Calculated properties

Q: What does HSEsol give for a (100) film of TiZrSi2 (thickness t ≈ 7 Å (ordered-cell indices), Ta substitution at the outermost Ti sites)?
A: The computed electronic band gap is 0.00 eV.

Task: estimate the GLLB-SC result for SnGeSeTe [R3m].
Answer: computed electronic band gap 0.38 eV

Q: What does r2SCAN give for Bi2Ca12PSb3O3 [Fmm2, no. 42]?
A: The computed electronic band gap is 1.24 eV.

Task: estimate the r2SCAN result for a (110) film of InAs (thickness ≈ 13 Å, Sb substituted for the outermost As).
Answer: computed electronic band gap 0.66 eV

Q: What does HSE06 give for Sn2S3Te [P21/m] (remark: doubtful: the step to a band edge, which was taken from another method's bands, may not hold here)?
A: The computed electronic band gap is 0.00 eV.

Task: estimate the HSE06@PBE result for Mg4Te3Se [P-43m, no. 215].
Answer: computed electronic band gap 2.83 eV

Task: estimate the LAK result for the (110) surface of Cu4OS [P-43m, no. 215] (film 9.6 angstroms in thickness).
Answer: computed electronic band gap 0.31 eV

Q: What does PBEsol give for the (11-20) surface of hexagonal YSi2 (film 6.1 angstroms in thickness)?
A: The computed electronic band gap is 0.00 eV.
Experiment gives bulk YSi2 (phase not stated) a band gap of 0 eV (metallic, no gap).